Computed values

Calculations on a neutral vacant aluminum site (next to 3 As and 3 P) in GaAl6P3As4 [P-1] (28-site supercell, all Δμ = 0 relative to the elemental phases) with DFT-PBEsol yield a formation energy E_f of 1.80 eV.
With r2SCAN+rVV10, we obtain for a neutral vacant germanium site (next to 1 C) in Sn2Ge3C [Cm] (30-site supercell, all Δμ = 0 relative to the elemental phases) (remark: doubtful: it includes the strain energy of another functional's geometry) a formation energy E_f of 0.72 eV.
Calculations on a neutral potassium-on-lead antisite in KPbP [P6_3mc] (24-site supercell, all Δμ = 0 relative to the elemental phases) with r2SCAN+rVV10 yield a formation energy E_f of 1.43 eV.
With DFT-PBEsol, we obtain for a neutral vacant arsenic site (site 4 of 4) in Ga2Al3PAs4 [R3m] (70-site supercell, all Δμ = 0 relative to the elemental phases) a formation energy E_f of 3.64 eV.
With r2SCAN+D3(BJ)-ATM, we obtain for a neutral K interstitial in KTiPSe5 [P-1] (32-atom cell, from the pure elements) (remark: doubtful: it includes the strain energy of another functional's geometry) a formation energy E_f of -2.02 eV.
With DFT-r2SCAN, we obtain for a neutral vacant gallium site (site 3 of 3) in Ga3Al2As4Sb [Cm] (30-site supercell, all Δμ = 0 relative to the elemental phases) a formation energy E_f of 2.93 eV.
With DFT-HSE06, we obtain for a neutral vacant niobium site in Nb2Pt9Au [P4/mmm] (24-site supercell, all Δμ = 0 relative to the elemental phases) (remark: doubtful: it includes the strain energy of another functional's geometry) a formation energy E_f of 4.28 eV.
Calculations on a neutral Br vacancy (next to 1 Cd and 2 Sn) in Cd2SnBr6 [C2/m] (36-atom cell, from the pure elements) with HSE06+D3(BJ) (remark: doubtful: it includes the strain energy of another functional's geometry) yield a formation energy E_f of 3.05 eV.
With revTPSS, we obtain for a neutral vacant zirconium site in ZrTi3C3N [R3m] (32-site supercell, all Δμ = 0 relative to the elemental phases) (remark: doubtful: it includes the strain energy of another functional's geometry) a formation energy E_f of 6.80 eV.
With DFT-HSE06, we obtain for a neutral Te vacancy (site 6 of 6) in MgCd4HgTe6 [Cm] (36-atom cell, from the pure elements) (remark: doubtful: it includes the strain energy of another functional's geometry) a formation energy E_f of 2.16 eV.
Calculations on a neutral native selenium interstitial in Y4TeSe2 [R-3m] (28-site supercell, all Δμ = 0 relative to the elemental phases) with r2SCAN+SOC (remark: doubtful: it includes the strain energy of another functional's geometry) yield a formation energy E_f of -3.59 eV.
Calculations on a neutral C vacancy (site 4 of 5) in MgC5P2H16O9Cl2 [P-1] (70-atom cell, from the pure elements) with DFT (LDA) (remark: doubtful: it includes the strain energy of another functional's geometry) yield a formation energy E_f of -0.44 eV.
With WC, we obtain for a neutral vacant gallium site (next to 2 Ga and 10 V) in V5Ga3 [I-4m2] (32-atom cell, V-rich growth conditions) (remark: doubtful: it includes the strain energy of another functional's geometry) a formation energy E_f of 2.48 eV.
Calculations on a neutral vacant oxygen site (4-fold site) in CaTiO3 [Imma] (40-site supercell, all Δμ = 0 relative to the elemental phases) with DFT-HSE06 (remark: doubtful: it includes the strain energy of another functional's geometry) yield a formation energy E_f of 6.07 eV.
With SevenNet-0 (machine-learned potential), we obtain for a neutral vacant rubidium site in CsRbCdHgSb2 [P3m1] (24-site supercell, all Δμ = 0 relative to the elemental phases) a formation energy E_f of 1.33 eV.
Calculations on a neutral hydrogen interstitial defect in ScRuRh2B [P4/mmm] (30-site supercell, all Δμ = 0 relative to the elemental phases) with DFT-PBEsol yield a formation energy E_f of -0.67 eV.
Calculations on a neutral vacant indium site (next to 2 Hg and 4 Te) in In4HgTe3 [P2/c] (32-site supercell, all Δμ = 0 relative to the elemental phases) with DFT-PBEsol yield a formation energy E_f of 0.51 eV.
With r2SCAN+D3(BJ)-ATM, we obtain for a neutral vacant cesium site (site 2 of 2) in Cs2BrClF2 [I4mm] (30-site supercell, all Δμ = 0 relative to the elemental phases) a formation energy E_f of 6.07 eV.
With SevenNet-0 (machine-learned potential), we obtain for a neutral vacant bismuth site in YCu2Bi2Te2O4 [I4/mmm] (33-site supercell, all Δμ = 0 relative to the elemental phases) (remark: doubtful: it includes the strain energy of another functional's geometry) a formation energy E_f of 4.14 eV.
With DFT-r2SCAN, we obtain for a neutral vacant palladium site (next to 2 Ga, 2 Ge and 7 Pd) in Pd8Ga2Ge [Immm] (33-site supercell, all Δμ = 0 relative to the elemental phases) a formation energy E_f of 0.67 eV.
With MS2, we obtain for a neutral arsenic-on-antimony antisite in GaAlAsSb [P3m1] (36-site supercell, all Δμ = 0 relative to the elemental phases) (remark: doubtful: it includes the strain energy of another functional's geometry) a formation energy E_f of -0.74 eV.
Calculations on a neutral antimony-on-silver antisite in AgIn3Sb2Te2 [P-4m2] (32-site supercell, all Δμ = 0 relative to the elemental phases) with DFT-PBEsol yield a formation energy E_f of 1.77 eV.
Calculations on a neutral vacant hafnium site in HfPd5Zn [P4/mmm] (28-site supercell, all Δμ = 0 relative to the elemental phases) with DFT-r2SCAN yield a formation energy E_f of 5.48 eV.
Calculations on a neutral vacant magnesium site in CsMgAgSe2 [C2/m] (30-site supercell, all Δμ = 0 relative to the elemental phases) with DFT-HSE06 (remark: doubtful: it includes the strain energy of another functional's geometry) yield a formation energy E_f of 4.17 eV.